DFT results

Crystal; Case; Functional; Remark; Result
reaction Ir(EtCp)(cod)* → Ir(cyclo[C(CHCH3)CHCHCHCH])(cod)* + H* on Ir(211) precovered with 1.1 (EtCp) per nm²; 1.82 nm² cell, cod: 1,5-cyclooctadiene; harmonic transition-state theory on rev-vdW-DF2; "this method missed its lab check on clean surfaces' barriers; the layer rearranges into a higher form than its reference, and a lower one may exist; the search may have missed a lower arrangement of the layer; any barrier to entering the layer is left out; may be too fast, as any rise to the separated fragments isn't counted"; log10 of the reaction probability per collision from the gas (300 °C, if the layer doesn't block it) 0.0
hfac (hexafluoroacetylacetonate) H-loss step Rh(hfac)(CO)2* → Rh(CF3C(O)CC(CF3)O)(CO)2* + H* on Rh(111) precovered with 11.4 Al per nm²; 1.57 nm² cell, hfac: hexafluoroacetylacetonate; harmonic transition-state theory on rev-vdW-DF2; "this method missed its lab check on clean surfaces' barriers; the layer has a lower arrangement that the search missed; the surface itself rearranges; the layer rearranges into a higher form than its reference, and a lower one may exist; the search may have missed a lower arrangement of the layer; may be too fast, as any rise to the separated fragments isn't counted"; log10 of the reaction probability per collision from the gas (300 °C) 0.0
the reaction CH3CH(CH3)OH* → CH3C(CH3)OH* + H* on Mo(110) precovered with 1.8 CH2CHCHCH2 per nm²; 1.12 nm² cell; harmonic transition-state theory on optB88-vdW//rev-vdW-DF2; "the same calculation in rev-vdW-DF2 missed its lab check on clean surfaces' barriers; the layer has a lower arrangement that the search missed; any barrier to entering the layer is left out; may be too fast, as any rise to the separated fragments isn't counted"; log10 of the reaction probability per collision from the gas (300 °C, if the layer doesn't block it) -4.1
reaction Ru(CH2CHCHCH2)(PhEt)* → Ru(CH2CHCCH2)(PhEt)* + H* on Ru(10-15) precovered with 1.2 PhEt per nm²; 1.69 nm² cell, PhEt: ethylbenzene; harmonic transition-state theory on r²SCAN+rVV10//rev-vdW-DF2; "the same calculation in rev-vdW-DF2 missed its lab check on clean surfaces' barriers; may be too fast, as any rise to the separated fragments isn't counted"; log10 of the reaction probability per collision from the gas (300 °C, if the layer doesn't block it) 0.0